HCOOH* dissociation to COOH* + H* on N(CH<sub>3</sub>)<sub>2</sub>/Mo(110) with 2.7 N(CH<sub>3</sub>)<sub>2</sub> species/nm², slab area 1.12 × 10⁻¹⁴ cm² per cell
functional: harmonic transition-state theory on rev-vdW-DF2
remark: this method missed its lab check on clean surfaces' barriers; any barrier to entering the layer is left out
log10 of the unblocked reaction probability per gas-surface encounter at 300 °C (no blocking by the layer): 0.0

reaction HCOOH* → HCO* + OH* on Rh(111) precovered with 2.5 Me-amd per nm², 1.57 nm² cell, Me-amd: N,N'-dimethylacetamidinate
functional: harmonic transition-state theory on optB88-vdW//rev-vdW-DF2
remark: the same calculation in rev-vdW-DF2 missed its lab check on clean surfaces' barriers; the barrier may be too high, as the path starts above the reactants' lowest state; any barrier to entering the layer is left out
log10 of the unblocked reaction probability per gas-surface encounter at 300 °C (no blocking by the layer): -0.6

the reaction (CH3)2NNH2* → N(CH3)2* + NH2* on Ir(111) precovered with 1.9 (EtCp) per nm², 1.61 nm² cell
functional: harmonic transition-state theory on RPBE//rev-vdW-DF2
remark: any barrier to entering the layer is left out; may be too fast, as any rise to the separated fragments isn't counted
log10 of the unblocked reaction probability per gas-surface encounter at 300 °C (no blocking by the layer): -8.3

the reaction Ru(acac)3* → Ru(CH3C(O)CHC(CH2)O)(acac)2* + H* on Ru(0001) precovered with 5.7 NH per nm², 1.59 nm² cell, acac: acetylacetonate
functional: harmonic transition-state theory on optB88-vdW//rev-vdW-DF2
remark: the same calculation in rev-vdW-DF2 missed its lab check on clean surfaces' barriers; any barrier to entering the layer is left out; may be too fast, as any rise to the separated fragments isn't counted
log10 of the unblocked reaction probability per gas-surface encounter at 300 °C (no blocking by the layer): 0.0